DFT results

AlN [P63mc, hexagonal], I_1 stacking fault on (0001), under 2% compressive biaxial strain in the plane; LDA on r2SCAN geometries; −eΔφ across the fault, going toward the cation face (φ = electrostatic potential): -0.224 eV
BeTe [F-43m], inclusion of four hexagonally stacked layers on (111), both faces together; HSE06 on r2SCAN geometries; −eΔφ across the fault, going toward the cation face (φ = electrostatic potential): -0.084 eV
SiC [F-43m], coherent twin boundary on (111), a rotation twin, under 3% compressive strain along the plane's normal, counting the work against that constant stress; PBEsol on r2SCAN geometries; −eΔφ across the fault, going toward the cation face (φ = electrostatic potential): 0.168 eV
BeO [P63mc, hexagonal], I_1 stacking fault on (0001); PBEsol on r2SCAN geometries; −eΔφ across the fault, going toward the cation face (φ = electrostatic potential): -0.135 eV
ZnTe [F-43m, cubic], (111) ISF, under 2% compressive biaxial strain in the plane; PBEsol on r2SCAN geometries; −eΔφ across the fault, going toward the cation face (φ = electrostatic potential): -0.029 eV
GaSb [F-43m, cubic], (111) ISF; PBEsol on r2SCAN geometries; −eΔφ across the fault, going toward the cation face (φ = electrostatic potential): -0.019 eV
InSb [F-43m, cubic], (111) extrinsic stacking fault; LDA on r2SCAN geometries; −eΔφ across the fault, going toward the cation face (φ = electrostatic potential): -0.006 eV
InN [P63mc, hexagonal], I_2 stacking fault on (0001), under 3% compressive strain along the plane's normal, counting the work against that constant stress; HSE06 on r2SCAN geometries; −eΔφ across the fault, going toward the cation face (φ = electrostatic potential): -0.332 eV